First-principles data

Calculations on Ca2AgN (space group Cmcm, #63) with DFT (r2SCAN) yield a lattice constant a of 3.566 Å, a lattice constant b of 18.41 Å, a lattice constant c of 4.914 Å, a density of 4.159 g/cm³, a mean distance to the nearest neighbour of 2.503 Å and a shortest distance between two atoms of 2.387 Å.
Calculations on a film with its surfaces parallel to the (100) planes of Ir2CoNi (slab thickness of about 7 Å) with DFT-PBEsol yield a lattice constant a of 3.610 Å, a lattice constant b of 7.463 Å, a mean distance to the nearest neighbour of 2.499 Å and a height between the outermost atoms of 5.354 Å.
With DFT (r2SCAN), we obtain for Zr_Ti (14-fold site) in ordered Hf0.5Ti1.5Al (space group P-3m1, #164) (x_Zr = 16.7%) a lattice constant a of 4.632 Å, a lattice constant c of 5.746 Å, a mean distance from the doped site to its 14 nearest neighbours of 3.037 Å and a change in volume per atom of 3.011 %.
Calculations on ordered Zr0.5Ti0.5MoSi2 (space group Pmm2, #25) with DFT (r2SCAN) yield a lattice constant a of 3.045 Å, a lattice constant b of 7.848 Å and a lattice constant c of 5.283 Å.
With DFT (r2SCAN), we obtain for Ni substituting for Pt (site 1 of 4) in Ti2Pt9Ge (space group P4/mmm) (1 in 18) a lattice constant a of 3.915 Å, a lattice constant c of 11.68 Å, a mean distance from the doped site to its 12 nearest neighbours of 2.752 Å and a change in volume per atom of -1.413 %.
Calculations on Fe14CoNi (space group Cmmm, #65) with DFT (r2SCAN) yield a lattice constant a of 5.701 Å, a lattice constant b of 8.096 Å and a lattice constant c of 8.064 Å.
Calculations on ordered Ta0.5Nb0.5Zn3 (space group P4/mmm, #123) with DFT (r2SCAN) yield a lattice constant a of 3.894 Å, a lattice constant c of 7.788 Å, a density of 9.365 g/cm³, a mean distance to the nearest neighbour of 2.753 Å and a mean distance from Ta to its 12 nearest neighbours of 2.753 Å.
Calculations on Mg_Cu in Ba2CuO2F (space group R-3m, #166) (on 1 of 7 sublattice sites) with DFT (r2SCAN) yield a lattice constant a of 4.211 Å, a lattice constant c of 25.41 Å, a mean distance from the doped site to its 2 nearest neighbours of 1.878 Å and a change in volume per atom of 0.769 %.
With DFT (r2SCAN), we obtain for Zr3In (space group I4/mmm, #139) a lattice constant a of 4.371 Å and a lattice constant c of 9.439 Å.
Calculations on Cd_Pd (next to 7 Au, 3 Cu and 2 Pd) in Pd2Au2Cu (space group C2/m, #12) (x_Cd = 12.5%) with DFT (r2SCAN) yield a lattice constant a of 8.862 Å, a lattice constant b of 3.933 Å, a lattice constant c of 8.920 Å, a mean distance from the doped site to its 12 nearest neighbours of 2.834 Å and a change in volume per atom of 1.369 %.
With DFT (r2SCAN), we obtain for Mg5Pd (space group P4/mmm, #123) a lattice constant a of 3.236 Å, a lattice constant c of 11.57 Å, a density of 3.125 g/cm³, a mean distance to the nearest neighbour of 2.932 Å and a shortest distance between two atoms of 2.731 Å.
With DFT (r2SCAN), we obtain for Cl_Si in FeSi-type RuSi (on 1 of 16 sublattice sites) a lattice constant a of 4.733 Å, a mean distance from the doped site to its 13 nearest neighbours of 2.811 Å and a change in volume per atom of 1.746 %.